crystal; space group; system; functional; remark; result
palladium in place of an tantalum atom in amorphous Ta4N5; -; mean over sites; PBEsol on r²SCAN geometries; "not checked against measurements; a learned potential made the glass; some hops differ from the host atom's; only 2 sites gave a value; sites were chosen for an easy hop of the host's atom"; activation energy of the vacancy hop relative to that of Ta itself (difference in barriers minus vacancy binding) 0.59 eV
β-silicon nitride; P63/m, no. 176; P on the N site (P_N), charge +1, spin 1/2, on the N site with 3 Si at a mean 1.73 Å, about C3h symmetry, nucleus: Si with 3 N at 1.70 to 1.71 Å and 1 P at 2.12 Å, 2.12 Å from the atom with the most spin, mean of 3 alike; DD-PBE0 on HSE06 geometries; "this charge is never the stable one; the isotropic part lacks core polarization"; "Fermi-contact hyperfine coupling a for silicon-29 20.6 MHz; anisotropic ²⁹Si hyperfine constant b (A∥ = a + 2b) 1.13 MHz"
a-InGaZnO (In:Ga:Zn = 5:1:6); -; O atom (neighbours Ga at 1.84 Å (which has 4 O), In at 2.21 Å (6 O), In at 2.36 Å (5 O)), defect-free, quenched sample 3; r2SCAN meta-GGA; "not checked against measurements; a learned potential made the glass"; initial-state O 1s core-level binding energy shift relative to the O average in the defect-free film 0.04 eV
O3 adsorbed on Ru(0001) precovered with 0.6 cymene per nm²; -; 1.59 nm² cell, cymene: p-cymene; optB88-vdW//rev-vdW-DF2; "the same calculation in rev-vdW-DF2 missed its lab check on clean surfaces; includes a transfer of charge that depends on the cell, and is probably overstated; an adsorbed state may be short-lived; only a state on top of the layer, and a chemisorbed one may have been missed; it may split as it lands"; surface binding energy of the adsorbate, E_b (negative if bound) -0.84 eV
Sn at the Σ7 symmetric tilt GB with (321) boundary plane and [-111] rotation axis in fcc Au; -; substituting for Au 2.0 Å from the boundary plane, one solute atom per 0.95 nm²; r2SCAN meta-GGA; this method missed its lab check; energy change on moving the solute from a substitutional site in bulk Au to the segregation site -0.31 eV
3-atom cobalt cluster supported on bare β-Mo2N(001); -; lowest flat-lying form; DFT (PBEsol); its magnetic state differs between methods; "min. d(Co–Co), intracluster 2.41 Å; minimum distance to surface N atoms 1.74 Å; total Bader charge of the cluster -0.82 e; total Hirshfeld spin moment of the cluster 1.5 μB; adhesion energy from a single-point free-cluster reference at the supported geometry (positive if bound) 10.08 eV"
dissociative ionization of gas-phase SbH2Cl by electron impact to give SbHCl⁺ + H + 2e⁻; -; -; ωB97M-V//ωB97X-D3(BJ); not checked against measurements; thermodynamic threshold energy at 0 K 11.14 eV
diamond cubic silicon; Fd-3m, no. 227; Ge on a lattice site next to interstitial C (Ge_Si–C_i), charge -1, spin 1/2, about Cs symmetry; DD-PBE0 on HSE06 geometries; -; "total spin-up minus spin-down population of the C atoms 0.01 electrons; total spin-up minus spin-down population of the Ge atoms 0.00 electrons; total spin-up minus spin-down population of the Si atoms 0.98 electrons"
FSG (SiOF) with 7 at.% F (modeled as Si36F8O68); -; one triplet O2 molecule; PBE0-D3(BJ) on r²SCAN+rVV10 geometries; "not checked against measurements; the glass is a bond-switching model; the search can miss sites where the gas takes an electron or reacts; in some cells the top is approximate, as no saddle converged"; "gas permeation barrier, taken as the maximum insertion energy along the easiest path through the glass with respect to the free gas (median of 5 supercells) 0.48 eV; median diffusion activation energy E_D (5 cells, maximum along the most favourable pathway through the glass, measured from the most stable site) 0.69 eV"
clean W(100) surface; -; one impact of a neutral 25 eV He atom, incident along the normal, on a line that passes 1.87 Å from W at the top and 1.94 Å from W at the top, slab at 0 K, depths below the host's highest atom, negative above it; r²SCAN molecular dynamics; one trajectory, not a mean; "instantaneous projectile kinetic energy (t = 11.9 fs) 1.37 eV; instantaneous projectile kinetic energy (t = 13.7 fs) 14.78 eV; instantaneous projectile kinetic energy (t = 18.3 fs) 19.62 eV; instantaneous projectile kinetic energy (t = 20.4 fs) 22.23 eV; instantaneous projectile kinetic energy (t = 22.4 fs) 22.71 eV; instantaneous projectile kinetic energy (t = 26.3 fs) 22.93 eV"
AlEt3 adsorbed on bare anatase TiO2(101); -; coverage 0.86 per nm², intact; ωB97M-V//r²SCAN+rVV10; "not checked against measurements; counts from the monomer, though the vapour can be largely dimers; at best metastable, as a reacted form is lower in r2SCAN+rVV10"; adsorption energy, negative when adsorption is favourable -1.95 eV
monoclinic gallium oxide; -; Co on the Ga site (Co_Ga), charge -1, spin 3/2, on the Ga site with 6 O at a mean 2.00 Å, about Cs symmetry, nucleus: Co with 6 O at 2.00 to 2.18 Å, part of the defect and with the most spin; PBEsol on HSE06 geometries; not checked against measurements; ⁵⁹Co NQCC -110 MHz